1. BaAl2 (Fd-3m): r2SCAN density 4.13 g/cm³, energy above competing phases 60 meV/atom, cohesive energy 3.31 eV/atom, states at Fermi level 0.52 per eV per atom
2. TiCo2Be (Fm-3m): r2SCAN density 6.82 g/cm³, energy above competing phases -44 meV/atom, cohesive energy 4.83 eV/atom, states at Fermi level 0.08 per eV per atom
3. cubic calcium indate (Fd-3m, #227): r2SCAN+rVV10 density 5.59 g/cm³, cohesive energy 5.00 eV/atom
4. LaZnPO (P4/nmm): r2SCAN+rVV10 density 5.84 g/cm³, energy above competing phases -113 meV/atom, cohesive energy 5.19 eV/atom
5. hexagonal Ac3La2Sb3As (P63/mcm, #193): r2SCAN density 7.64 g/cm³, energy above competing phases 81 meV/atom, cohesive energy 4.56 eV/atom, states at Fermi level 0.45 per eV per atom
6. Ba2CoSi2O7 (C2/c): r2SCAN+U density 4.64 g/cm³, energy above competing phases -21 meV/atom
7. cubic OsInBa2O6 (Fm-3m, #225): r2SCAN density 8.03 g/cm³, energy above competing phases -62 meV/atom, cohesive energy 5.39 eV/atom
8. cubic Sn2Ru (Fm-3m, #225): r2SCAN density 8.83 g/cm³, energy above competing phases 134 meV/atom, cohesive energy 4.30 eV/atom, states at Fermi level 0.84 per eV per atom
9. GdBiCr2O6 (Pmc21): r2SCAN density 8.25 g/cm³, energy above competing phases 11 meV/atom, cohesive energy 5.53 eV/atom
10. tetragonal Ac2LiSi2O7 (P-421m, #113): r2SCAN density 6.05 g/cm³, energy above competing phases 167 meV/atom, cohesive energy 6.27 eV/atom, states at Fermi level 0.11 per eV per atom
11. HfCoC2 (P4/nmm): r2SCAN density 10.97 g/cm³, energy above competing phases 250 meV/atom, cohesive energy 6.87 eV/atom, states at Fermi level 0.43 per eV per atom
12. rhombohedral NdNaSe2 (R-3m, #166): PBE density 4.85 g/cm³
13. Heusler SnNi2Lu: r2SCAN density 10.70 g/cm³, energy above competing phases 33 meV/atom, cohesive energy 4.70 eV/atom, states at Fermi level 0.59 per eV per atom
14. orthorhombic VLiO2 (Cmc21, #36): r2SCAN+U density 4.07 g/cm³, energy above competing phases 38 meV/atom; vs expt.: VLiO2 (R-3m): density 4.4 g/cm³
15. cubic BiK6H2I (Fm-3m, #225): r2SCAN+rVV10 density 3.02 g/cm³, energy above competing phases -8 meV/atom, cohesive energy 2.09 eV/atom
16. trigonal bismuth oxide fluoride (P3121, #152): PBE density 8.24 g/cm³, energy above competing phases 142 meV/atom, cohesive energy 3.93 eV/atom; vs expt.: BiOF (E0_1 type, P4/nmm): density 9.1 g/cm³
17. SbBO3 (I41): PBE density 1.50 g/cm³, energy above competing phases 84 meV/atom, cohesive energy 5.43 eV/atom
18. Ca7Fe2O10 (R-3m): r2SCAN density 3.64 g/cm³, energy above competing phases 36 meV/atom, cohesive energy 5.56 eV/atom
19. monoclinic Cd2Tl2Te3 (C2/m, #12): r2SCAN density 6.68 g/cm³, energy above competing phases 45 meV/atom, cohesive energy 2.30 eV/atom
20. monoclinic Mg(OH)2·H2O (C2, #5): rev-vdW-DF2 density 1.94 g/cm³, energy above competing phases 44 meV/atom
21. orthorhombic CoMn3 (Immm, #71): r2SCAN density 7.18 g/cm³, cohesive energy 3.73 eV/atom, states at Fermi level 0.489 per eV per atom
22. triclinic SbB3S6 (P-1, #2): r2SCAN density 2.07 g/cm³, energy above competing phases 9 meV/atom, cohesive energy 4.33 eV/atom
23. trigonal Fe4PbSrO8 (P31m, #157): r2SCAN density 5.21 g/cm³, energy above competing phases 21 meV/atom, cohesive energy 5.12 eV/atom
24. cubic Sn3Na (I4132, #214): r2SCAN density 5.79 g/cm³, cohesive energy 2.69 eV/atom, states at Fermi level 0.54 per eV per atom